Calculated properties

transition state of the gas-phase ligand exchange TaBr5 + SiH3N(CH3)2 → Ta(N(CH3)2)Br4 + SiH3Br, on the singlet surface
functional: ωB97X-D3(BJ)
imag. freq. (abs. value): 144 1/cm
total Hirshfeld charge of the reactant 1 fragment: 0.04 e

gas-phase reaction IrBr3 + NH3 → IrBr2(NH2) + HBr
functional: transition-state theory on CCSD(T)//PBE0-D3(BJ)
remark: not checked against measurements; a ground state's spin is unsure; the program warned about an electronic state; the products need a change of spin; the barrier from the reactants' complex may be much higher
log10 of the pseudo-first-order rate constant in s⁻¹ at 100 Pa of co-reactant and 200 °C: 2.8
log10 of the pseudo-first-order rate constant in s⁻¹ at 100 Pa of co-reactant and 300 °C: 2.8
log10 of the pseudo-first-order rate constant in s⁻¹ at 100 Pa of co-reactant and 400 °C: 2.9

antipolar orthorhombic (Pbca) ZrO₂ doped with 9.38 cat.% Zn, charge-compensated by oxygen vacancies on 4.69% of the O sites, zero external stress, random alloy modelled by one Zr₂₉Zn₃O₆₁ SQS
functional: HSE06 on r2SCAN+rVV10 geometries
remark: not checked against measurements
highest occupied energy level vs. that of the polar Pca2_1 polymorph, aligned on the anions: -0.09 eV
conduction-band offset relative to the polar Pca21 phase (anion-aligned): -0.15 eV

OH-terminated amorphous HfO₂ (6.7 groups/nm²) after MoF₆ chemisorption to give MoF₅* and F* (optimized product with one O lost from the surface to Mo), reaction MoOF5* + H2 → MoHOF4* + HF, 1.19 nm² periodic slab model
functional: r2SCAN+rVV10
remark: one patch of a glass that a learned potential made; the precursor's own reaction is doubtful
final-state (FS) bond length of the new Mo–H bond: 1.72 Å

R-stacked bilayer MoS₂ sliding from the AbA BcB to the AbA CaC configuration, with +1% biaxial strain applied, stacking notation starts at the bottom, capitals mark anions
functional: r2SCAN+rVV10
remark: this method missed its lab check
shear domain-wall width w from the Frenkel-Kontorova (FK) model: 3.97 nm

Si(100)-2×1 saturated with coadsorbed OH and H (one pair per dimer, all OH on one side of the row), reaction O-H* + ZrCl4 → O-ZrCl3* + HCl (first ligand exchange), computational cell spanning 1.18 nm^2
functional: transition-state theory on rev-vdW-DF2//r2SCAN+rVV10
remark: r2SCAN+rVV10 missed its lab check on barriers
base-10 logarithm of the forward reaction rate (s⁻¹ per vacant site) for the gaseous reactant at 1 Torr and 400 °C: 4.4
log10(kf/s⁻¹) at 100 °C starting from the adsorbed pre-reaction complex: 6.0
log10(kf/s⁻¹) at 200 °C starting from the adsorbed pre-reaction complex: 7.4
log10(kf/s⁻¹) at 300 °C starting from the adsorbed pre-reaction complex: 8.4
log10(kf/s⁻¹) at 400 °C starting from the adsorbed pre-reaction complex: 9.0

gas-phase reaction Ru(acac)3 → Ru(CH3C(O)CHCO)(acac)2 + CH3, acac: acetylacetonate
functional: a collision-limit estimate on PBE0-D3(BJ) with Lindemann falloff
remark: not checked against measurements
upper-limit log10 k (k in s⁻¹) at 300 °C with 100 Pa of N₂ as bath gas: -5.7

a polycrystalline θ-CuAl2 interconnect line with a 1 nm nonconducting liner, trench twice as deep as wide, 295 K, diffuse walls, grain length three times the conductor's width
functional: PBEsol + a Boltzmann-Landauer line model
remark: not checked against measurements; some of the line model's inputs missed their lab checks; the grain boundaries' resistance may not be converged
R/L at 12 nm trench width: 571 Ω/μm

vitreous Zn₂SiO₄, reaction Zn-O + H2O → Zn-OH + H-O of one molecule with one Zn-O bond, lowest of all such bonds tested
functional: r2SCAN on r2SCAN+rVV10 geometries
remark: barely checked against measurements; a learned potential made the glass; probably about 0.2 eV too low, to judge by coupled cluster on molecules; the search is unsure in glasses with a metal; the molecule may have easier ways to react; the attacked bond doesn't fully break
ETS (vs. free gas + empty glass): -0.59 eV

dissociation of adsorbed N₂ into 2 adsorbed N atoms on Co/Si-terminated CoSi₂(110)
functional: r2SCAN+rVV10//rev-vdW-DF2
remark: the same calculation in rev-vdW-DF2 missed its lab check; a much lower path may exist
barrier height from the adsorbed reactant to the transition state: 1.90 eV
transition-state energy relative to the gas-phase reactant: 1.19 eV

amorphous Al₂O₃ with 7.2 OH per 100 Å² of surface, inhibitor layer of pyrrole (bound by pyrrole + OH* → C4H4N* + H2O), 1.11 nm² periodic slab model
functional: HSE06-D3(BJ)//r2SCAN+rVV10
remark: r2SCAN+rVV10 missed its lab check on layers' densities and losses; one patch of a glass that a learned potential made; sensitive to the site; the slab has a lower form; this layer may not form
differential adsorption reaction energy per molecule, 0 → 0.9 molecules/nm² (negative = exothermic): -0.05 eV
differential adsorption reaction energy per molecule, 0.9 → 1.8 molecules/nm² (negative = exothermic): 0.07 eV
differential adsorption reaction energy per molecule, 1.8 → 2.7 molecules/nm² (negative = exothermic): 0.12 eV
differential adsorption reaction energy per molecule, 2.7 → 3.6 molecules/nm² (negative = exothermic): 0.81 eV

polar Pca2₁ HfO₂ with cation-site fractions of 6.25% La and 6.25% Nb, Hf₂₈La₂Nb₂O₆₄ SQS (one configuration), (001) film, in-plane strain +2% biaxial, single domain, long axis labelled 1, polarization axis labelled 3 with its sense taken from the fluorite parent
functional: r2SCAN+rVV10
remark: not checked against measurements
e33: -2.38 C/m2
e31: -3.77 C/m2
e32: -2.13 C/m2
e15: -0.68 C/m2
e24: 0.39 C/m2

Ir(111) with adsorbed CH₂NH
functional: RPBE//rev-vdW-DF2
remark: the same calculation in rev-vdW-DF2 missed its lab check
chemisorption or physisorption energy (negative if bound): -1.00 eV
formation energy w.r.t. CH₄(g) + NH₃(g) + H₂(g): 1.46 eV

Pca2₁ Hf₀.₇₅Zr₀.₂₅O₂ with 6.25% Ga on cation sites, compensated by vacancies on 1.56% of O sites, zero external stress, random alloy modelled by one Hf₂₃Zr₇Ga₂O₆₃ SQS
functional: r2SCAN+rVV10
average QTAIM atomic charge of Ga: 2.01 e
average QTAIM atomic charge of Hf: 2.73 e
average QTAIM atomic charge of Zr: 2.68 e
average QTAIM atomic charge of O: -1.36 e

an isolated pair of neutral Zn and Sn atoms, lowest electronic state found, head-on collision, by centre-of-mass energy
functional: scalar-relativistic LDA
remark: not checked against measurements
minimum interatomic separation R_min in a collision at 1 eV: 1.952 Å
minimum interatomic separation R_min in a collision at 3 eV: 1.823 Å
minimum interatomic separation R_min in a collision at 10 eV: 1.605 Å
minimum interatomic separation R_min in a collision at 30 eV: 1.368 Å
minimum interatomic separation R_min in a collision at 100 eV: 1.107 Å
minimum interatomic separation R_min in a collision at 300 eV: 0.875 Å

gaseous WCl5(AsH3), name: (arsine)pentachlorotungsten
functional: binary-encounter-Bethe (BEB) theory on Hartree-Fock orbitals with an ωB97M-V threshold
remark: not checked against measurements; its ionization threshold is unsure; Hartree-Fock's electronic state may differ from DFT's
maximum total electron-impact ionization cross section: 23.6 Å²
electron energy at the peak of the ionisation cross section: 70 eV